Simulation summary

r2SCAN with semicore states run on amorphous 5:1:3 indium-gallium-zinc oxide, O atom (bonded to 3 In at 2.05 to 2.21 Å), defect-free, quenched sample 6 (remark: such values missed their lab check; a learned potential made the glass) finished: ¹⁷O NMR quadrupolar coupling parameter C_Q = 5.90 MHz
HSE06 on r2SCAN geometries run on amorphous 2:3:1 indium-gallium-zinc oxide, O atom (bonded to 1 In and 2 Ga; 2.03 Å from the defect) at interstitial H (charge -1; as a hydroxyl; nearest metals In at 2.6 Å, Ga at 2.8 Å, In at 2.9 Å, Ga at 3.0 Å and In at 3.1 Å) (remark: such values missed their lab check; a learned potential made the glass; metals trap two of the electrons, and in HSE06 such forms are almost never as stable as charge +1; includes a lasting rearrangement of the glass) finished: ¹⁷O NMR quadrupolar coupling parameter C_Q = 4.59 MHz
LAK on r2SCAN geometries run on amorphous In-Ga oxide (In:Ga = 1:5), O atom (bonded to 3 Ga at 1.85 to 1.90 Å), defect-free, quenched sample 8 (remark: such values missed their lab check; a learned potential made the glass) finished: ¹⁷O NMR quadrupolar coupling parameter C_Q = 4.99 MHz
HSE06 on r2SCAN geometries run on amorphous ternary oxide containing indium and zinc in a mole ratio of 1 to 5, O atom (bonded to 1 In and 3 Zn; 3.36 Å from the defect) at an O vacancy holding two H (charge +2; as one H on metal and a hydroxyl; the missing O was bonded to 2 In and 2 Zn; nearest metals Zn at 1.9 Å, Zn at 1.9 Å, In at 2.6 Å, In at 2.9 Å and Zn at 3.3 Å) (remark: such values missed their lab check; a learned potential made the glass) finished: ¹⁷O NMR quadrupolar coupling parameter C_Q = -2.11 MHz
r2SCAN run on amorphous 2:1:1 indium-gallium-zinc oxide, O atom (bonded to 2 In, 1 Ga and 1 Zn; 2.60 Å from the defect) at an O vacancy (charge +2; the missing O was bonded to 3 In and 1 Ga; nearest metals In at 2.2 Å, In at 2.3 Å, Ga at 2.4 Å, In at 2.5 Å and In at 3.3 Å) (remark: such values missed their lab check; a learned potential made the glass) finished: ¹⁷O NMR quadrupolar coupling parameter C_Q = -3.40 MHz, asymmetry parameter η of the electric field gradient tensor = 0.16
r2SCAN with semicore states run on amorphous 10:1:1 indium-gallium-zinc oxide, O atom (bonded to 3 In at 2.02 to 2.18 Å), defect-free, quenched sample 5 (remark: such values missed their lab check; a learned potential made the glass) finished: ¹⁷O NMR quadrupolar coupling parameter C_Q = 2.32 MHz
LAK on r2SCAN geometries run on amorphous 1:4:1 indium-gallium-zinc oxide, O atom (bonded to 3 Ga at 1.83 to 1.94 Å), defect-free, quenched sample 8 (remark: such values missed their lab check; a learned potential made the glass) finished: ¹⁷O NMR quadrupolar coupling parameter C_Q = 5.52 MHz
LAK on r2SCAN geometries run on amorphous In-Ga-Zn oxide (In:Ga:Zn = 1:3:6), O atom (bonded to 1 In, 1 Ga and 2 Zn; 3.52 Å from the defect) at interstitial H (charge -1; as a hydroxyl; nearest metals Ga at 2.3 Å, Zn at 2.3 Å, Zn at 2.6 Å, Zn at 2.7 Å and Zn at 2.8 Å) (remark: such values missed their lab check; a learned potential made the glass; metals trap two of the electrons, and in HSE06 such forms are almost never as stable as charge +1) finished: ¹⁷O NMR quadrupolar coupling parameter C_Q = 1.39 MHz
LAK on r2SCAN geometries run on amorphous 3:2:1 indium-gallium-zinc oxide, O atom (bonded to 2 In and 1 Ga at 1.82 to 2.10 Å), defect-free, quenched sample 8 (remark: such values missed their lab check; a learned potential made the glass) finished: ¹⁷O NMR quadrupolar coupling parameter C_Q = 3.87 MHz
LAK on r2SCAN geometries run on amorphous In-Zn oxide (In:Zn = 2:1), O atom (bonded to 2 In and 2 Zn at 1.97 to 2.23 Å), defect-free, quenched sample 3 (remark: such values missed their lab check; a learned potential made the glass) finished: ¹⁷O NMR quadrupolar coupling parameter C_Q = -0.74 MHz
LAK on r2SCAN geometries run on amorphous ternary oxide containing indium and gallium in a mole ratio of 1 to 1, O atom (bonded to 3 In and 1 Ga at 1.97 to 2.27 Å), defect-free, quenched sample 7 (remark: such values missed their lab check; a learned potential made the glass) finished: ¹⁷O NMR quadrupolar coupling parameter C_Q = 1.12 MHz
LAK on r2SCAN geometries run on amorphous ternary oxide containing indium and gallium in a mole ratio of 1 to 2, O atom (bonded to 2 In and 1 Ga; 3.29 Å from the defect) at an O vacancy (charge 0; the missing O was bonded to 2 In and 1 Ga; nearest metals Ga at 1.6 Å, In at 1.7 Å, In at 2.7 Å, In at 2.9 Å and Ga at 3.4 Å) (remark: such values missed their lab check; a learned potential made the glass) finished: ¹⁷O NMR quadrupolar coupling parameter C_Q = 5.46 MHz